Task: estimate the r2SCAN+rVV10 with HSE06 band edges result for Pmn21 Cu2MgSiS4(010) on R-3m Bi2Se3(0001).
Answer: valence band offset (film relative to the substrate) -0.17 eV

Q: What does r2SCAN with HSE06 band edges give for PdGa/AlP (110) (remark: this method failed its lab check)?
A: The ΦBn is 1.01 eV and the ΦBp is 1.25 eV.

Task: estimate the r2SCAN with HSE06 band edges result for ZrCr2/Ge (110) (remark: this method failed its lab check).
Answer: ΦBn 0.62 eV and ΦBp 0.03 eV

Q: What does r2SCAN+rVV10 with HSE06 band edges give for Fm-3m CaSe(100) on I4/mmm Na4OI2(001)?
A: The valence band offset (film relative to the substrate) is 0.59 eV and the conduction band offset (film relative to the substrate) is -0.28 eV.